Simulation summary

- amorphous In-Ga-Zn oxide (In:Ga:Zn = 1:3:2), Ga atom (bonded to 4 O at 1.78 to 1.94 Å), defect-free, quenched sample 2: r²SCAN (remark: such values missed their lab check; a learned potential made the glass) quadrupole coupling C_Q of ⁷¹Ga -23.5 MHz, field-gradient asymmetry η 0.72
- rearranged model of amorphous SiO2 with OH termination in which chlorine replaces 2.8 OH groups per square nanometer, 1.45 nm² surface cell: r2SCAN+rVV10 (remark: a rebuilt layer, which a real surface needn't reach; one patch of a glass that a learned potential made) mean Bader charge (added Cl bonded to 1 Si) -0.78 e, mean Cl-Si bond length (added Cl bonded to 1 Si) 2.013 Å
- the reaction cyclo[C(CC)CCCHCHCH]* → cyclo[C(C)CCCHCHCH]* + C* on Ru(10-15): non-spin-polarized r2SCAN+rVV10//rev-vdW-DF2 (remark: the same calculation in rev-vdW-DF2 missed its lab check; these minima needn't be the lowest) forward barrier from the local minimum just before the transition state 1.511 eV, reverse barrier from the local minimum just after the transition state 0.705 eV
- gaseous PCl2(OtBu), name: (tert-butoxy)dichlorophosphine: binary-encounter-Bethe (BEB) theory on Hartree-Fock orbitals with an ωB97M-V threshold (remark: not checked against measurements) electron-impact ionization rate coefficient (Maxwellian electrons, kT = 2 eV) 3.1e-16 m³/s, electron-impact ionization rate coefficient (Maxwellian electrons, kT = 3 eV) 2.9e-15 m³/s, electron-impact ionization rate coefficient (Maxwellian electrons, kT = 5 eV) 2.2e-14 m³/s, electron-impact ionization rate coefficient (Maxwellian electrons, kT = 10 eV) 1.3e-13 m³/s
- sulfur atom bound to the bare iridium(111) surface, coverage of 0.98 × 10¹⁴ cm⁻²: RPBE (remark: the same calculation in r2SCAN+rVV10 missed its lab check) adsorption energy (negative if bound) -4.91 eV
- splitting of CHCHC* into co-products CHC* and CH* on the (111) face of rhodium: optB88-vdW//rev-vdW-DF2 (remark: not checked against measurements) reaction energy (each species adsorbed separately) 0.00 eV
- quartz-type GeO2, Ge vacancy (V_Ge), charge -3, spin 1/2, about C1 symmetry, nucleus: Ge with 4 O at 1.73 to 1.74 Å, 4.46 Å from the atom with the most spin: r2SCAN on HSE06 geometries (remark: this charge is never the stable one; the isotropic part lacks core polarization) isotropic ⁷³Ge hyperfine coupling a 1.13 MHz, axial ⁷³Ge hyperfine coupling b (A∥ = a + 2b) 0.04 MHz
- GeF⁻ + NH2 channel of dissociative attachment to GeF(NH2) in the gas phase: PBE0-D3(BJ)//ωB97X-D3(BJ) (remark: not checked against measurements) thermochemical threshold energy at 0 K 2.75 eV
- a free-standing (101) film of 4 cation layers cut from anatase (I41/amd) TiO2, 2×1 cell, with 2 × (O replaced by 2 F) on each face per 39 Å² cell: r2SCAN+rVV10 (remark: not checked against measurements) mean cation Bader charge in cation layer 1 (counted from the surface, mean of both faces) 2.39 e, mean cation Bader charge in cation layer 2 (counted from the surface, mean of both faces) 2.36 e
- HCl on bare La2O3(0001) in its hexagonal polymorph, 0.83 intact molecules per nm²: r2SCAN+rVV10 (remark: at best metastable, as a reacted form is lower in r2SCAN+rVV10) deformation energy of the surface 0.01 eV, deformation energy of the adsorbate 0.00 eV, interaction energy of the deformed adsorbate and surface -0.28 eV, nonlocal dispersion term of the adsorption energy -0.11 eV, zero-point energy change on adsorption 0.04 eV, highest harmonic wavenumber of the adsorbate 2926 cm-1
- bare W(110) slab, HfCl4 adsorbed on a full inhibitor layer of N,N-dimethylaniline (bound by PhNMe2 → C8H10N* + ½ H2; 2.0 per nm²), less one molecule per cell,, 1.48 nm² supercell: transition-state theory on r2SCAN+rVV10 (remark: not checked against measurements; with estimated vibrations) Arrhenius activation energy of molecular desorption (250 °C) 3.47 eV, log10 of the prefactor of molecular desorption in s⁻¹ (250 °C) 18.3, log10 of the rate constant of molecular desorption in s⁻¹ (150 °C) -23.0, log10 of the rate constant of molecular desorption in s⁻¹ (250 °C) -15.1, log10 of the rate constant of molecular desorption in s⁻¹ (350 °C) -9.7
- beta-Si3N4 [P63/m], N on Si's site, charge +2, Cs symmetry, local vibrational mode: the 3rd highest of 4, mostly of atoms other than the defect's N, in a phonon gap: r²SCAN (remark: its lab check passed, but had no case like this) isotope shift of the harmonic wavenumber (¹⁵N in place of ¹⁴N at the defect's N) -0.8 cm-1
- amorphous InGaZnO4, O atom (bonded to 2 In and 1 Zn; 3.79 Å from the defect) at interstitial H (charge -1; as a hydroxyl; nearest metals Ga at 2.4 Å, Ga at 2.5 Å, Ga at 2.7 Å, In at 2.8 Å and Ga at 2.9 Å): r²SCAN (remark: not checked against measurements; a learned potential made the glass; it may ionize in a larger cell; metals trap two of the electrons, and in HSE06 such forms are almost never as stable as charge +1; without the cell's charged background, about 0.2 eV higher per unit of positive charge; with the core hole its sign may differ) initial-state O 1s binding-energy shift (relative to its element's mean in the defect-free film) -0.48 eV, initial-state O 1s binding-energy shift (relative to the same atom without the defect) 0.16 eV
- dual cation-doped m-ZrO2 (P21/c) with Al on 6.25% and Sc on 6.25% of cation sites and charge-compensating vacancies on 3.12% of O sites, fully relaxed Zr28Al2Sc2O62 supercell, one special quasi-random structure: r²SCAN (remark: not checked against measurements) shortest edge of the pseudocubic cell 5.157 Å, middle edge of the pseudocubic cell 5.179 Å, longest edge of the pseudocubic cell 5.300 Å
- Hf0.5Zr0.5O2 (polar orthorhombic Pca2₁) doped with Yb on 18.8% of the cation sublattice and charge-balanced by vacancies on 4.69% of O sites, 0 GPa, Hf13Zr13Yb6O61 quasirandom supercell, single configuration, single domain, 1-axis on the long axis, 3-axis on the polarization vector as defined from cubic fluorite: r²SCAN (remark: not checked against measurements; the polar phase is strongly distorted) elastic constant C44 70 GPa, elastic constant C55 60 GPa, elastic constant C66 85 GPa
- adlayer of NiCp on Ni-terminated δ-Ni2Si(100) (axes b < a < c), surface cell area 1.05 nm²: r2SCAN+rVV10//rev-vdW-DF2 (remark: not checked against measurements; lies above a mixture of thinner and denser layers in rev-vdW-DF2) mean formation energy per adsorbate (2.9 per nm², against Ni(s), CH4(g) and H2(g)) 5.41 eV